Within PBEsol on HSE06 geometries, Lu on Hf's site next to W on Hf's site in monoclinic HfO2 (P21/c) (charge -1, spin 1, about C1 symmetry, nucleus: W with 7 O at 1.99 to 2.19 Å, part of the defect and with the most spin) (remark: transition-metal guests' couplings missed their lab check; much of the isotropic part may be the PAW potential's error; the PAW potential made test molecules' isotropic parts too large; the orbital term is left out, and may be large; the isotropic part lacks core polarization) is found to have an isotropic ¹⁸³W hyperfine coupling a of -109 MHz.

vacancy-compensated Ca-doped Pca2₁ ZrO$_{2}$, Ca on 6.25% of cation sites and vacancies on 3.12% of O sites ((111) film, 0% biaxial strain, one Zr$_{30}$Ca$_{2}$O$_{62}$ SQS, lowest-barrier unconstrained switching path found, 32 f.u.) was studied in r²SCAN (remark: not checked against measurements; the polar phase is strongly distorted), where its switching barrier equals 55.7 meV per formula unit.

Within RPBE ΔSCF on r²SCAN+rVV10 geometries, a Hf atom (bonded to H and 8 C, and to 4 Ru of the surface) of intact adsorbed HfCp2Me2 on adsorbate-free Ru(0001) (at a coverage of 0.99/nm²) (remark: not checked against measurements; partly dissociated, with a bond stretched by over 18%; less sure for a transition metal in a compound) is found to have a core-level Hf 4f7/2 binding-energy shift (relative to Hf bonded to 12 C in gaseous HfCp2Me2, after adding the adsorbate-free surface's work function) of -0.64 eV.

Within HSE, a complex of substitutional B and substitutional S in Ge (lowest-energy structure taken separately for each charge) is found to have a lowest principal value of the elastic dipole (positive if it expands the crystal) (charge 0) of -12.3 eV, a middle principal value of the elastic dipole (positive if it expands the crystal) (charge 0) of -11.9 eV and a highest principal value of the elastic dipole (positive if it expands the crystal) (charge 0) of -1.8 eV.

the [As(H$_{2}$PO$_{4}$)$_{2}$(OH)$_{4}$]⁻ anion in water (octahedral, singlet, ligand bound by 2 phosphoryl O, protonated at phosphoryl O ×4; ligand, in any protonation state: phosphate) was studied in ωB97M-V/SMD//B3LYP-D4 with no outer waters, where its intrinsic atomic orbital charge on As equals 2.11 e, its mean intrinsic atomic orbital charge per H2PO4 ligand equals -0.69 e, its mean intrinsic atomic orbital charge per hydroxide ligand equals -0.43 e and its intrinsic atomic orbital charge on the most positive H equals 0.443 e.

Within GGA-PBEsol, the band of the symmetric Zn-F stretch of F bonded to three Zn (6 modes per cell) on fluorinated wurtzite ZnO(0001), with 5.6 bridging F per nm² (cell area 1.1 nm²) (remark: the slab has an unscreened polarization field) is found to have a mean length of the stretching bonds of 2.109 Å.

A Ga atom (bonded to 3 N at 2.00 to 2.01 Å; 0.0 Å from the defect's centre; 0.7 Å into the GaN from the interface) at a Ga dangling bond (backed by three N) (charge 0; spin moment 1 μB; 0.7 Å into the GaN from the interface) in a stack of SiO$_{2}$/GaN(1-100) was studied in HSE06 ΔSCF (remark: atoms' shifts narrowly missed their lab check; one small model of the interface; the mean of any spin-split line), where its core-level Ga 2p binding-energy shift (relative to the same atom without the defect) equals 0.11 eV.

Within PBEsol on HSE06 geometries, a complex of a Ga dopant on an In site and a Mo dopant on an In site in bixbyite In$_{2}$O$_{3}$ (charge +1, spin 1, on the In site with 6 O at a mean 2.18 Å and the In site with 6 O at a mean 2.19 Å, about C1 symmetry, nucleus: In with 6 O at 2.13 to 2.26 Å, 3.38 Å from the atom with the most spin) (remark: not a gapped ground state in this method; the isotropic part lacks core polarization) is found to have an isotropic ¹¹⁵In hyperfine coupling a of 140 MHz and an axial ¹¹⁵In hyperfine coupling b (A∥ = a + 2b) of 2.42 MHz.

Within HSE, interstitial Ta in α-Al2O3 (R-3c) (net spin 1 μB at charge +2 and 2 μB at charge +1) (remark: one charge is never the lowest (negative U); such barriers missed their lab check, and real ones can be far lower) is found to have a classical capture barrier from the configuration-coordinate curves (electron capture at charge +2) of 0.75 eV and a Marcus capture barrier (electron capture at charge +2) of 0.73 eV.

An ordered monolayer of the alcohol C10H5F17O (R-OH → RO* + ½ H2, R = 1H,1H,2H,2H-perfluorodecyl) on bare Cu(111) substrate (surface density 2.6 molecules per nm², 1 in each cell) was studied in BEEF-vdW on rev-vdW-DF2 geometries (remark: this kind of calculation missed its lab check; such changes were mostly too negative), where its change in work function on coating equals 0.24 eV.

Within r²SCAN+rVV10, a free-standing (100) film of 4 cation layers cut from cubic (fluorite, Fm-3m) CeO2 (bare) (remark: not checked against measurements) is found to have an effective coordination number in cation layer 1 (counted from the surface, mean of both faces) of 5.2 and an effective coordination number in cation layer 2 (counted from the surface, mean of both faces) of 7.3.

a Ge vacancy with added 2 H near the interface of pseudomorphic Si0.5Ge0.5 on Si(001) (at a depth of 3.5 Å in the Si$_{0.5}$Ge$_{0.5}$ from interface 1) was studied in HSE (remark: one site in one model; this method missed its lab check), where its transition level above valence band of Si0.5Ge0.5 (0/-1) equals 0.44 eV.

The removal of one surface atom as Au(g) on initially clean Au(100) after adsorption of 5.9 S atoms per nm² (1.34 nm² surface cell) was studied in RPBE//r²SCAN+rVV10 (remark: not checked against measurements; a rebuilt layer, which a real surface needn't reach; an upper bound), where its removal energy (at the easiest site found, with any ligands taken from the surface) equals 3.04 eV.

Within rev-vdW-DF2 with spin-orbit coupling, a 6-layer stack of WSe2 in AbA BcB CaC BcB CaC AbA stacking (sites lettered from the bottom, anions in capitals) (remark: not checked against measurements) is found to have a mean electrostatic potential at layer 2's atoms minus layer 1's (from the bottom) of -42.5 mV, a mean electrostatic potential at layer 3's atoms minus layer 2's (from the bottom) of -50.9 mV, a mean electrostatic potential at layer 4's atoms minus layer 3's (from the bottom) of 49.3 mV, a mean electrostatic potential at layer 5's atoms minus layer 4's (from the bottom) of -51.7 mV and a mean electrostatic potential at layer 6's atoms minus layer 5's (from the bottom) of -61.5 mV.

An In atom (bonded to 6 O; to 5 O without the defect; 2.63 Å from the defect) at interstitial H (charge -1; as a hydroxyl; nearest metals Zn at 2.3 Å, Zn at 2.3 Å, Zn at 2.6 Å, In at 2.6 Å and In at 2.6 Å) in amorphous indium-zinc oxide (1:5 In:Zn) was studied in r²SCAN (remark: not checked against measurements; a learned potential made the glass; metals trap two of the electrons, and in HSE06 such forms are almost never as stable as charge +1; without the cell's charged background, about 0.2 eV higher per unit of positive charge; with the core hole its sign may differ), where its initial-state In 1s binding-energy shift (relative to its element's mean in the defect-free film) equals 0.04 eV and its initial-state In 1s binding-energy shift (relative to the same atom without the defect) equals -0.17 eV.

Within r²SCAN, the interstitial-substitutional C-S pair (S on the Mo site) in Mo (Im-3m, No. 229) (108-atom host supercell) (remark: not checked against measurements; the interaction reaches far, so further shells and periodic images may matter) is found to have a binding energy (of the most stable configuration found, positive if they attract) of 0.941 eV.